Crystal; Space group; Functional; Estimated depth of Eu²⁺'s 5d level below the conduction band [eV]
tetragonal SrSiF6; P4_2/mcm; r2SCAN+U, at the ground state's structure; 1.08